DFT results

Formula  Space group  Case  Theory  Remark  Result
La7RuPdTe2  No. 8  neutral lanthanum vacancy defect (site 1 of 7), 33-atom cell, from the pure elements  LDA  -  energy of formation 1.9 eV
(11-20)-oriented FeTaN2 surface  No. 187  4.4 Å film  PBE  -  E_vac − EF 4.0 eV
YIn3N4  No. 221  -  r²SCAN  doubtful: the average over energy may be far from the value at the Fermi level itself, and can even change the other way  electronic density of states near the Fermi level (within about 0.4 eV) 0.149 states/eV per atom
(11-20)-oriented wurtzite aluminum antimonide surface  -  6.5 Å film  LAK  doubtful: it includes the strain energy of another functional's geometry  surface formation energy 0.6 J/m2